{"compound": "B2 AuZn", "space_group": "Pm-3m, cubic", "method": "DFT (PBE)", "density ρ [g cm⁻³]": 13.48, "mean nearest-neighbour distance [Å]": 2.759, "lattice constant a [Å]": 3.186, "⟨dNN⟩ (Au site, 8-fold coordination) [Å]": 2.759, "measured": "a = 3.15 Å (β' cP2)"}
{"compound": "Hg2Sn2S3Te", "space_group": "Pmmm", "method": "DFT (PBE)", "density ρ [g cm⁻³]": 7.149, "mean nearest-neighbour distance [Å]": 2.857, "lattice constant a [Å]": 4.078, "b lattice parameter [Å]": 6.024, "cell length c [Å]": 8.154, "⟨dNN⟩ (Hg site, 6-fold coordination) [Å]": 2.929}
{"compound": "ordered TiGe0.5Si0.5", "space_group": "P4/mmm, tetragonal", "method": "DFT (PBE)", "density ρ [g cm⁻³]": 5.344, "mean nearest-neighbour distance [Å]": 2.738, "lattice constant a [Å]": 2.828, "cell length c [Å]": 7.632, "⟨dNN⟩ (Ti site, 13-fold coordination) [Å]": 2.853}
{"compound": "FeCdIn8", "space_group": "C222, orthorhombic", "method": "DFT (PBEsol)", "density ρ [g cm⁻³]": 7.485, "mean nearest-neighbour distance [Å]": 2.701, "lattice constant a [Å]": 6.892, "b lattice parameter [Å]": 10.51, "cell length c [Å]": 6.660, "⟨dNN⟩ (Fe site, 8-fold coordination) [Å]": 2.677}
{"compound": "Pb3ZrNb2O9", "space_group": "Pm, monoclinic", "method": "DFT (PBE)", "density ρ [g cm⁻³]": 8.203, "mean nearest-neighbour distance [Å]": 2.153, "lattice constant a [Å]": 5.901, "b lattice parameter [Å]": 4.122, "cell length c [Å]": 9.163, "angle between the a and c axes of the conventional cell [degrees]": 108.7}
{"compound": "CrMoB4", "space_group": "P-6m2, hexagonal", "method": "DFT (PBE)", "density ρ [g cm⁻³]": 6.201, "mean nearest-neighbour distance [Å]": 1.898, "lattice constant a [Å]": 2.971, "cell length c [Å]": 13.40, "⟨dNN⟩ (Cr site, 10-fold coordination) [Å]": 2.214}
{"compound": "RuNi2Si6", "space_group": "I4/mmm", "method": "DFT (PBEsol)", "density ρ [g cm⁻³]": 5.233, "mean nearest-neighbour distance [Å]": 2.352, "lattice constant a [Å]": 3.840, "cell length c [Å]": 16.65, "⟨dNN⟩ (Ni site, 8-fold coordination) [Å]": 2.343}
{"compound": "ordered W0.5Mo0.5Te2", "space_group": "P-6m2, hexagonal", "method": "rev-vdW-DF2", "density ρ [g cm⁻³]": 8.600, "mean nearest-neighbour distance [Å]": 2.734, "lattice constant a [Å]": 3.535, "cell length c [Å]": 14.10, "⟨dNN⟩ (W site, 6-fold coordination) [Å]": 2.737}
{"compound": "Ca2ZrTiO6", "space_group": "P4/mmm", "method": "DFT (PBEsol)", "density ρ [g cm⁻³]": 4.184, "mean nearest-neighbour distance [Å]": 2.116, "lattice constant a [Å]": 5.597, "cell length c [Å]": 3.994, "⟨dNN⟩ (Ca site, 12-fold coordination) [Å]": 2.808}
{"compound": "zinc-blende GaSb", "space_group": "F-43m, cubic", "method": "r2SCAN meta-GGA", "density ρ [g cm⁻³]": 5.517, "mean nearest-neighbour distance [Å]": 2.655, "lattice constant a [Å]": 6.132, "⟨dNN⟩ (Ga site, 4-fold coordination) [Å]": 2.655, "measured": "density 5.613 g/cm³ (zincblende), a = 6.1 Å (300 K)"}
{"compound": "MnPtPdNi", "space_group": "Pmmm", "method": "DFT (PBEsol)", "density ρ [g cm⁻³]": 13.02, "mean nearest-neighbour distance [Å]": 2.635, "lattice constant a [Å]": 3.662, "b lattice parameter [Å]": 3.789, "cell length c [Å]": 3.816, "⟨dNN⟩ (Mn site, 12-fold coordination) [Å]": 2.656}
{"compound": "TiMo3S8", "space_group": "P-6m2, hexagonal", "method": "rVV10", "density ρ [g cm⁻³]": 4.364, "mean nearest-neighbour distance [Å]": 2.439, "lattice constant a [Å]": 3.250, "cell length c [Å]": 24.63, "⟨dNN⟩ (S site, 3-fold coordination) [Å]": 2.439}